amorphous-phase InGaZnO$_{4}$, O atom (neighbours Ga at 1.87 Å (which has 4 O), In at 2.12 Å (4 O), In at 2.13 Å (5 O); 2.5 Å from the defect) at an O vacancy (charge +1; the missing O was bonded to 3 In and 1 Zn; nearest metals In at 1.8 Å, Zn at 1.9 Å, In at 2.5 Å, In at 2.6 Å and Ga at 3.5 Å); HSE06 on r2SCAN geometries (remark: a learned potential made the glass; this form is never the stable one in HSE06); s-orbital spin population in the atom's PAW sphere: 0.006 electrons; atomic p spin population (PAW sphere): 0.065 electrons
amorphous SiO$_{2}$ with 4.1 OH per 100 Å² of surface, Hf(NO3)4 adsorbed, A = 1.45 nm², P = 10 Pa; transition-state theory on rev-vdW-DF2//r2SCAN+rVV10 (remark: not checked against measurements; one patch of a glass that a learned potential made; the slab has a lower form); log10 of the equilibrium site occupancy (fraction of sites) by the intact molecule at 250 °C, neglecting reactions: -4.9